Calculated properties

Calculations on a S dopant on an O site in Sr<sub>2</sub>ZrAlO<sub>6</sub> [I4/mmm, tetragonal] (site fraction 1/18) with vdW-DF-cx yield a DOS near E<sub>F</sub> (about ±0.4 eV) of 0.477 states/eV per atom.
Calculations on a neutral Si-site vacancy in MgMnSi [P4/nmm, tetragonal] (cell size N<sub>atoms</sub> = 24) with DFT (LDA) yield a DOS near E<sub>F</sub> (about ±0.4 eV) of 0.557 states/eV per atom, a spin polarization P close to the Fermi level of -21.19 %, a total magnetic moment per cell of 16.82 μB and a maximum local spin moment of 2.665 μB.
Calculations on Mg<sub>2</sub>Zn<sub>5</sub>Hg<sub>3</sub>S<sub>6</sub>Se<sub>4</sub> [C2, monoclinic] with DFT (r2SCAN) yield an E<sub>form</sub> of -0.81 eV/atom.
With DFT-PBEsol, we obtain for V<sub>5</sub>Mn<sub>6</sub>Si(0 1 0) surface [Cmmm, orthorhombic] (6.0 Å thick) (remark: doubtful) a calculated E<sub>g</sub> of 0.00 eV.
With HISS, we obtain for Au<sub>2</sub>SeCl<sub>2</sub> [P-1, triclinic] a calculated lowest direct bandgap of 1.448 eV and an orientationally averaged effective hole mass (harmonic average) of 0.553 mₑ.
With r2SCAN+D3(BJ), we obtain for a neutral Pd-site vacancy (next to 11 Pd and 1 Si) in Pd<sub>5</sub>Si [Cmcm, orthorhombic] (cell size N<sub>atoms</sub> = 36) a DOS near E<sub>F</sub> (about ±0.4 eV) of 0.660 states/eV per atom.
With DFT-PBEsol, we obtain for CdO(0001) surface [P6<sub>3</sub>/m, hexagonal] (5.6 Å thick) an electron affinity χ of 4.55 eV.
Calculations on Bi substituting for Te in AgTeF6 [P-31c] (1 in 4) with DFT (LDA) yield a DOS near E<sub>F</sub> (about ±0.4 eV) of 0.186 states/eV per atom.